Compound, Symmetry, System, Theory, Result
KHP2O6, R32, -, MACE-MPA-0 (machine-learned potential), lowest zone-center optical phonon frequency (negative if imaginary) -1230 cm⁻¹
rhombohedral CdZn4S5, R3m, -, PET-OMAD-S (machine-learned potential), lowest zone-center optical phonon frequency (negative if imaginary) 37.65 cm⁻¹
BiScN2, C2/m, -, PET-OMat-S (machine-learned potential), lowest zone-center optical phonon frequency (negative if imaginary) 44.23 cm⁻¹
cubic Ca2TiSnO6, Fm-3m, -, MACE-MPA-0+D3(BJ) (machine-learned potential), lowest zone-center optical phonon frequency (negative if imaginary) -229.6 cm⁻¹
alpha-Zr, P63/mmc, -, LDA, lowest zone-center optical phonon frequency (negative if imaginary) 51.98 cm⁻¹
FeCoNi2, Pmm2, -, MACE-MPA-0 (machine-learned potential), lowest zone-center optical phonon frequency (negative if imaginary) 108.0 cm⁻¹
monoclinic CrFe4, C2/m, -, MEAM (force field), lowest zone-center optical phonon frequency (negative if imaginary) 135.0 cm⁻¹
orthorhombic Tl2ClI, Amm2, "-4.5% uniaxial strain along [100], other dimensions held", MACE-MPA-0 (machine-learned potential), lowest zone-center optical phonon frequency (negative if imaginary) -25.43 cm⁻¹
alpha-LiGaO2, -, -, MACE-MPA-0 (machine-learned potential), lowest zone-center optical phonon frequency (negative if imaginary) 213.7 cm⁻¹
MgZnSe2, P3m1, +1.6% biaxial strain in the (0001) plane, GGA-PBEsol, lowest zone-center optical phonon frequency (negative if imaginary) 50.72 cm⁻¹; average high-frequency dielectric constant 6.015
orthorhombic Sc2YGaN4, Pmmm, on the lattice of Sc2InGaN4, GGA-PBEsol, lowest zone-center optical phonon frequency (negative if imaginary) 42.38 cm⁻¹
rock-salt AlN, -, "+1.6% biaxial strain in the (111) plane, other dimensions held", PBE+D2, lowest zone-center optical phonon frequency (negative if imaginary) 418.3 cm⁻¹
hexagonal CoFe, P-6m2, -0.5% biaxial strain in the (0001) plane, MEAM (force field), lowest zone-center optical phonon frequency (negative if imaginary) 148.3 cm⁻¹
anti-CdCl2-type Cs2O, -, "+2.4% biaxial strain in the (0001) plane, other dimensions held", r²SCAN, lowest zone-center optical phonon frequency (negative if imaginary) 50.02 cm⁻¹; average high-frequency dielectric constant 3.943; n_∞ (orientational average) 1.986
O1-NiO2, P-3m1, "+1% biaxial strain in the (0001) plane, other dimensions held", PBE+D3(BJ), lowest zone-center optical phonon frequency (negative if imaginary) 473.3 cm⁻¹
orthorhombic TiSiO4, Cmmm, -1.5% biaxial strain in the (001) plane, rigid-ion Morse (force field), lowest zone-center optical phonon frequency (negative if imaginary) -82.95 cm⁻¹
trigonal SiGe, P3m1, "+3.6% uniaxial strain along [11-20], other dimensions held", PET-OMat-S (machine-learned potential), lowest zone-center optical phonon frequency (negative if imaginary) 57.46 cm⁻¹
hexagonal LiMg, P-6m2, -, CHGNet 0.3.0 (machine-learned potential), lowest zone-center optical phonon frequency (negative if imaginary) 126.5 cm⁻¹
cubic Tl2TeCl6, Fm-3m, -, LDA, lowest zone-center optical phonon frequency (negative if imaginary) -45.11 cm⁻¹
HfS2, -, two-dimensional crystal, PET-OMAD-S (machine-learned potential), lowest zone-center optical phonon frequency (negative if imaginary) 136.7 cm⁻¹
Bi4NO4Cl, C2/m, -, SevenNet-0 (machine-learned potential), lowest zone-center optical phonon frequency (negative if imaginary) -159.2 cm⁻¹
tetragonal BaSnTi2O6, P4/mmm, -, SevenNet-l3i5 (machine-learned potential), lowest zone-center optical phonon frequency (negative if imaginary) -230.5 cm⁻¹
trigonal SrGaGeH, P3m1, -1% biaxial strain in the (10-10) plane, GGA-PBE, lowest zone-center optical phonon frequency (negative if imaginary) 111.2 cm⁻¹
CaHgZn2S4, P3m1, -, GGA-PBE, lowest zone-center optical phonon frequency (negative if imaginary) 12.30 cm⁻¹
MnZnO2, Pmc21, -, rigid-ion Morse (force field), lowest zone-center optical phonon frequency (negative if imaginary) 83.40 cm⁻¹
tetragonal BaNi2AsP, I4mm, -, MACE-MPA-0 (machine-learned potential), lowest zone-center optical phonon frequency (negative if imaginary) 49.34 cm⁻¹
B2 RuAl, -, +1.2% uniaxial strain along [001], SevenNet-l3i5 (machine-learned potential), lowest zone-center optical phonon frequency (negative if imaginary) 231.8 cm⁻¹
B1 PbSe, -, +1.6% biaxial strain in the (001) plane, GGA-PBE, lowest zone-center optical phonon frequency (negative if imaginary) -30.33 cm⁻¹
monoclinic ZrCl4, P2/c, -4.5% uniaxial strain along [010], PBE+D3(BJ), lowest zone-center optical phonon frequency (negative if imaginary) 40.54 cm⁻¹; average high-frequency dielectric constant 3.461; n_∞ (orientational average) 1.860
rhombohedral SnGe3Te4, R-3m, -, PET-OMat-S (machine-learned potential), lowest zone-center optical phonon frequency (negative if imaginary) -81.41 cm⁻¹
tetragonal WCo2Al, P4/mmm, on the lattice of NbCo2Al, GGA-PBE, lowest zone-center optical phonon frequency (negative if imaginary) 142.5 cm⁻¹
V2CN, P4/mmm, -, PET-OMat-S (machine-learned potential), lowest zone-center optical phonon frequency (negative if imaginary) 102.0 cm⁻¹